Simulation summary

Q: What does HISS give for orthorhombic NbRuMo₄ (No. 65)?
A: The volume is 15.3 Å³/atom.

Task: estimate the PET-OMAD-S (machine-learned potential) result for Ag5Al (P4/mmm) (+1.5% uniaxial strain along [100], other dimensions held) (remark: without LO-TO splitting).
Answer: highest zone-center phonon 219 cm-1

Q: What does PBEsol give for tetragonal BaAgGaSn₂ (No. 119)?
A: The resistivity times mean free path, ρλ (along c) is 42.97 10⁻¹⁶ Ω m².

Q: What does SevenNet-l3i5 (machine-learned potential) give for orthorhombic HfSi₂GeO₈ (No. 35)?
A: The shear modulus (Hill average) is 135.5 GPa, the Young's modulus (Hill average) is 338.9 GPa, the Poisson's ratio (Hill average) is 0.250, the longitudinal speed of sound in a polycrystal is 8.034 km/s, the transverse speed of sound in a polycrystal is 4.637 km/s and the elastic Debye temperature is 722.2 K.

Task: estimate the r²SCAN result for cubic Cu₇Sn (No. 225).
Answer: formation energy 0.06 eV/atom

Q: What does HSE06 give for CaTlInBr4 (Cm) (remark: doubtful: two programs disagree under PBEsol)?
A: The lattice constant a is 14.54 Å.

Task: estimate the PBEsol result for rhombohedral Hf₂In₂N (No. 166).
Answer: resistivity at 300 K 20.7 μΩ cm

Q: What does rVV10 give for trigonal Sn₂As₂Te₅ (No. 164) (remark: without LO-TO splitting)?
A: The highest zone-center phonon is 164 cm-1.